Computed values

Hydrogen in an interstitial position in LuAlB₂O₆ in C2/c, #15 was studied in DFT-r2SCAN, where its ΔV_rel(H_i) equals 8.9 Å3 and its change in total magnetization of the cell upon insertion of one H atom equals 1 μ_B.
Interstitial H in BaGdPt2 in Pmn21 was studied in DFT-r2SCAN, where its ΔV_rel(H_i) equals 4.6 Å3 and its change in total magnetization of the cell upon insertion of one H atom equals -14.66 μ_B.
Hydrogen in an interstitial position in orthorhombic CaHfO₃ in Pnma, #62 was studied in DFT-r2SCAN, where its ΔV_rel(H_i) equals 3.4 Å3 and its change in total magnetization of the cell upon insertion of one H atom equals 1 μ_B.
Interstitial H in GdScO3 in Pnma was studied in DFT-r2SCAN, where its ΔV_rel(H_i) equals 6.0 Å3 and its change in total magnetization of the cell upon insertion of one H atom equals 0.18 μ_B.
Within DFT-r2SCAN, hydrogen in an interstitial position in ScAlO₃ perovskite is found to have a ΔV_rel(H_i) of 4.9 Å3 and a change in total magnetization of the cell upon insertion of one H atom of 1 μ_B.